Q: What does DFT-PBE give for W2MnB6 (Cmcm)?
A: The bulk modulus is 284 GPa.

Q: What does DFT (r2SCAN) give for ordered K0.5Na0.5GeH3 (Cm)?
A: The bulk modulus is 12 GPa.

Q: What does DFT-PBE give for sodium scandium indium fluoride (NaScIn2F6) (Fm-3m)?
A: The bulk modulus is 36 GPa.

Task: estimate the r²SCAN+rVV10 result for TlBiPd2O6 (Cccm).
Answer: bulk modulus 171 GPa

Q: What does DFT (r2SCAN) give for calcium nickel germanide (CaNi2Ge2) (I4/mmm)?
A: The bulk modulus is 97 GPa.

Q: What does DFT (r2SCAN) give for ST12 germanium?
A: The bulk modulus is 63 GPa.
Measurements on it find a bulk modulus of 76 GPa (Ge-III, st12, pressure derivative fixed at 5, compression).

Task: estimate the DFT (r2SCAN) result for calcium nickel silicide (Ca2NiSi2) (C2/m).
Answer: bulk modulus 60 GPa

Q: What does r²SCAN+rVV10 give for cesium gadolinium tin sulfide (CsGdSnS4) (P21)?
A: The bulk modulus is 25 GPa.

Task: estimate the DFT (r2SCAN) result for scandium copper silicide (ScCuSi2) (P4/nmm).
Answer: bulk modulus 97 GPa

Q: What does r²SCAN+rVV10 give for potassium silver phosphide (K2AgP) (Cmcm)?
A: The bulk modulus is 27 GPa.

Q: What does DFT (r2SCAN) give for ordered Zr0.5Ti0.5Te2 (P2/m)?
A: The bulk modulus is 20 GPa.

Q: What does DFT (r2SCAN) give for rhenium cobalt boride (ReCoB) (P-62m)?
A: The bulk modulus is 352 GPa.

Q: What does r²SCAN+rVV10 give for RbAuS (P21/m)?
A: The bulk modulus is 14 GPa.

Task: estimate the DFT (r2SCAN) result for Ti3SiC4 (Immm).
Answer: bulk modulus 255 GPa

Task: estimate the DFT (r2SCAN) result for thortveitite-type indium germanate (C2/m).
Answer: bulk modulus 150 GPa

Task: estimate the DFT (r2SCAN) result for silver indium sulfide (AgIn5S8) (F-43m).
Answer: bulk modulus 73 GPa

Task: estimate the r²SCAN+rVV10 result for FeGa2Se4 (I-4).
Answer: bulk modulus 44 GPa

Task: estimate the DFT (r2SCAN) result for intermetallic EuAgBi (Pnma).
Answer: bulk modulus 46 GPa

Task: estimate the DFT-PBE result for Li2(N3)Cl (P42/mmc).
Answer: bulk modulus 25 GPa

Q: What does r²SCAN+rVV10 give for orthorhombic indium monosulfide?
A: The bulk modulus is 34 GPa.

Task: estimate the DFT (r2SCAN) result for Sc4Ru7SiAs5 (I4mm).
Answer: bulk modulus 183 GPa

Q: What does DFT-PBE give for TiP (titanium phosphide) (P63/mmc)?
A: The bulk modulus is 139 GPa.

Q: What does DFT (r2SCAN) give for calcium europium vanadium oxide (Ca2EuVO6) (R-3)?
A: The bulk modulus is 140 GPa.

Task: estimate the r²SCAN+rVV10 result for silver zinc selenide (Ag2ZnSe2) (P21).
Answer: bulk modulus 63 GPa

Q: What does DFT (r2SCAN) give for tungsten osmium germanide (WOsGe) (F-43m)?
A: The bulk modulus is 244 GPa.

Q: What does DFT (r2SCAN) give for intermetallic Mg2VPt3 (P4/mmm)?
A: The bulk modulus is 155 GPa.

Task: estimate the DFT (r2SCAN) result for Ti3Mo3Si2B (P-62m).
Answer: bulk modulus 198 GPa

Q: What does r²SCAN+rVV10 give for Cs2PdF6 (P-3m1)?
A: The bulk modulus is 30 GPa.

Task: estimate the DFT (r2SCAN) result for CrBe3 (P63/mmc) (no spin).
Answer: bulk modulus 161 GPa

Task: estimate the DFT (r2SCAN) result for intermetallic YPtIn (P-62m) (spin polarisation off).
Answer: bulk modulus 110 GPa

Q: What does DFT (r2SCAN) give for intermetallic Ag2AuTl2In4 (I4/mmm)?
A: The bulk modulus is 52 GPa.

Q: What does DFT-PBE give for intermetallic Nb2Ni3Ga (P63/mmc)?
A: The bulk modulus is 193 GPa.